Formula, Space group, Case, Method, Remark, Specific surface energy [J m-2]
FrCdI3(001), C2/m, 12.2 Å film, r2SCAN meta-GGA, -, 0.1
TlCuHfS3(110), Cmcm, 3.5 Å film, r2SCAN meta-GGA, -, 0.9
CaLaZn(110), I4mm, 5.1 Å film, SevenNet-l3i5 (machine-learned potential), -, 0.4
MgSc3Ir2, P4/mmm, "(110) surface, 8.8 Å film", HSEsol+SOC, doubtful: it includes the strain energy of another functional's geometry, 1.7
PbO2(100), Pnma, 4.1 Å film, HSEsol+SOC, doubtful: it includes the strain energy of another functional's geometry, 0.6
CsAuSe3(001), C2/c, 3.5 Å film, BLYP, doubtful: it includes the strain energy of another functional's geometry, 0.1
PtB(10-10), P-3m1, 13.3 Å film, r2SCAN meta-GGA, -, 1.6
Ti5CN4(001), I4/mmm, 10.6 Å film, r2SCAN meta-GGA, -, 1.6
HgSn3SbAs(001), P2_1/m, 8.9 Å film, HSE06 hybrid DFT, doubtful: it includes the strain energy of another functional's geometry, 0.3
GaAl4As5, I-4m2, "(100) surface, 6.0 Å film", r2SCAN meta-GGA, -, 0.9
WCo2Ni(100), I-4m2, 7.1 Å film, DFT (PBEsol), -, 3.3
NaPSe3, C2/m, "(110) surface, 12.0 Å film", revTPSS, doubtful: it includes the strain energy of another functional's geometry, 0.1
ZrGe3, Cmcm, "(001) surface, 11.5 Å film", HSE06 hybrid DFT, doubtful: it includes the strain energy of another functional's geometry, 1.1
CaRhP(100), I4_1md, 8.2 Å film, HSE06 hybrid DFT, doubtful: it includes the strain energy of another functional's geometry, 1.1
MgAgBi, F-43m, "(110) surface, 7.0 Å film", HSE06 hybrid DFT, doubtful: it includes the strain energy of another functional's geometry, 0.5
Pt3In8Ga(111), Pm-3m, 11.1 Å film, HSE06 hybrid DFT, doubtful: it includes the strain energy of another functional's geometry, 0.8
Mg3RhPt2In3(10-10), P-62m, 13.3 Å film, PET-OMat-S (machine-learned potential), -, 1.0
Hf4AuZnN2(11-20), P-6m2, 8.0 Å film, PET-MAD-S 1.6 (machine-learned potential), -, 2.0
Zn2WMoN4(11-20), P-6m2, 4.3 Å film, PET-OMat-S (machine-learned potential), -, 2.0
RbUAuTe3, Cmcm, "(110) surface, 4.2 Å film", PET-OMat-S (machine-learned potential), -, 0.4
IrPd3As8(0001), R-3, 10.4 Å film, r2SCAN meta-GGA, -, 1.3
SrHN(010), Pnma, 3.9 Å film, HSE06 hybrid DFT, doubtful: it includes the strain energy of another functional's geometry, 0.6
Ba2MgF6(100), I4/mmm, 4.0 Å film, HSE12s+SOC, doubtful: it includes the strain energy of another functional's geometry, 0.4
CoPt2Ni3(11-20), P3m1, 3.9 Å film, PET-OMat-S (machine-learned potential), -, 2.1
HCoO2, R-3m, "(10-10) surface, 8.2 Å film", PBEsol+U, doubtful: it includes the strain energy of another functional's geometry, 3.2
NaIrS2(11-20), P-3m1, 7.3 Å film, HSE06 hybrid DFT, doubtful: it includes the strain energy of another functional's geometry, 1.2
HfCo2B2, I4/mmm, "(100) surface, 5.1 Å film", DFT-LDA, doubtful: it includes the strain energy of another functional's geometry, 3.7
α-ZrSi(110), Pnma, 8.3 Å film, r2SCAN+SOC, -, 1.9
Ti4RuCoCu2(110), P4mm, 10.8 Å film, DFT (PBEsol), -, 2.0
Ti3Ir2CuGaAl2(010), Amm2, 12.4 Å film, r2SCAN meta-GGA, -, 2.5
Bi3TeSe3(010), P2_1/m, 8.1 Å film, HSE06 hybrid DFT, doubtful: it includes the strain energy of another functional's geometry, 0.1
Sr6Sb3O2(101), I4/mmm, 9.7 Å film, MACE-MPA-0 (machine-learned potential), -, 0.6